Simulation summary

Task: estimate the r2SCAN result for the (001) surface of KLiCu2Cl4 [I222] (12.0 Å film).
Answer: calculated lowest direct bandgap 2.692 eV

Task: estimate the r2SCAN result for the (101) surface of V4Fe5Ga [P4/mmm] (8.4 Å film) (remark: doubtful).
Answer: vacuum work function 3.86 eV

Task: estimate the vdW-DF2 result for PbFCl-type CaHCl [P4/nmm].
Answer: calculated width of the largest electronic gap close to E_F 4.030 eV and calculated HOMO-LUMO gap 4.030 eV

Experiment gives InGaP2 (phase not stated) a band gap of 1.83 eV (p-type layer in tandem cell).
Task: estimate the HSE06 result for the (010) surface of InGaP2 [Cm] (4.0 Å film).
Answer: calculated bandgap 2.54 eV

Q: What does PBEsol give for Bi3InS6 [P2_1/m]?
A: The unit-cell edge length a is 9.136 angstrom, the length of lattice vector b is 3.950 angstrom, the c-axis length is 13.10 angstrom, the crystallographic density D_x is 6.564 g/cc, the avg. NN distance r_NN is 2.599 angstrom and the lattice angle β of the conventional cell is 91.70 °.

Q: What does r²SCAN+SOC give for Hf4InGaN2 [P-6m2]?
A: The mean density of states in a window of roughly ±0.4 eV centred on E_F is 0.317 states/eV per atom.

Q: What does PBEsol give for the (11-20) surface of Co2NiAl [R3m] (3.8 Å film)?
A: The avg. NN distance r_NN is 2.344 angstrom, the distance between the top and bottom atomic planes of the slab is 2.998 angstrom and the closest atom–atom distance is 2.203 angstrom.

Q: What does r2SCAN give for a (001)-oriented film of lutetium vanadate (LuVO4) (about 8 Å thick (on the ordered crystal's own axes))?
A: The electron affinity χ is 4.86 eV.

Q: What does HSE06 give for Au2Cu2SnSb [I4mm]?
A: The mean density of states in a window of roughly ±0.2 eV centred on E_F is 0.254 states/eV per atom.

Q: What does HSE06 give for a (11-20)-oriented film of RbScS2 (about 10 Å thick, with K for the outermost Rb)?
A: The calculated lowest direct bandgap is 2.712 eV.

Task: estimate the PET-MAD-S 1.6 (machine-learned potential) result for Cu4Pd2AuSn [Amm2].
Answer: V/N 14.3 Å³/atom

Q: What does r2SCAN give for a Nb atom occupying a Co lattice site in Mn2CoAl [F-43m] (1 in 8) (remark: doubtful)?
A: The substitutional energy is 0.87 eV.